Calculated properties

With r2SCAN meta-GGA, we obtain for the (101) surface of NaTlO2 in I41/amd (12.8 Å film) an electron affinity χ of 3.63 eV.
With DFT (PBEsol), we obtain for Al2Cu3Te6 in R3, #146 a ΔEf of -0.15 eV atom⁻¹.
Calculations on YNi2Al2 in I4/mmm with PET-OMat-S (machine-learned potential) yield an elastic stiffness c44 of 43.33 GPa, a VRH Poisson's ratio of 0.361, a longitudinal sound speed in the polycrystalline material of 5.307 km s⁻¹, an isotropic aggregate VS of 2.472 km s⁻¹ and an elastic Debye temperature θD of 326.2 K.
Calculations on HfK2Li2Se4 in C2/m, #12 with PET-MAD-S 1.6 (machine-learned potential) yield a lowest ω_opt(Γ) (< 0 if imaginary) of 62.62 cm-1.
With MVS, we obtain for LaO2SbY in I4mm, #107 a N(E) within ~0.4 eV of EF of 0.156 states/eV per atom.
With BEEF-vdW, we obtain for a CoFeGa(100) slab in I4mm, #107 (film 4.3 angstroms in thickness) a total magnetic moment per atom of 1.34 μB/atom.
With r2SCAN+SOC, we obtain for a neutral Rh-on-vanadium antisite (Rh_V) in Rh7V in Fm-3m, #225 (32-atom cell, Rh-rich growth conditions) a defect formation energy of -0.09 eV.
With r2SCAN meta-GGA, we obtain for a neutral As vacancy (V_As) (site 1 of 2) in As2Cd in Pna21, #33 (24-atom cell, Cd-rich growth conditions) a defect formation energy of 1.67 eV.
Calculations on a neutral Ni vacancy (V_Ni) in CoCu2Ni in R3m, #160 (36-atom host supercell) with DFT (PBEsol) yield a N(E) within ~0.4 eV of EF of 0.878 states/eV per atom, a spin polarization P close to the Fermi level of -56.96 %, a total spin magnetic moment of the cell of 19.3 μB and a maximum site-projected spin moment of 1.722 μB.
With DFT (PBEsol), we obtain for a neutral Y-on-Ca antisite in CaYPd5Ge2 in P4/mmm (36-atom cell) a N(E) within ~0.4 eV of EF of 0.453 states/eV per atom.
With SevenNet-l3i5 (machine-learned potential), we obtain for Ge2Hf2Ti in P4/mbm, #127 a compression modulus of 132 GPa.
With r2SCAN meta-GGA, we obtain for a neutral N interstitial defect (N_i) in Cr5S8 in C2/m, #12 (26-atom host supercell) (remark: not the ground state) a maximum site-projected spin moment of 2.918 μB.